Computed values

With DFT-r2SCAN, we obtain for ZrAl3-type InPd₃ a formation energy of -0.50 eV/atom.

With Boltzmann equation in PET-MAD, on a structure that the potential relaxed and DFT didn't, we obtain for BaO₆Sr₂Te (P2₁/c) (temperature: 300) a share of the lattice thermal conductivity that is tunnelling between modes at 300 K by the Boltzmann equation in a learned potential of 36 %, a share of the heat-carrying phonons' scattering that is by four-phonon collisions at 300 K by the Boltzmann equation in a learned potential of 12 % and a free path beyond which half of the heat is carried at 300 K by the Boltzmann equation in a learned potential of 5.3 nm.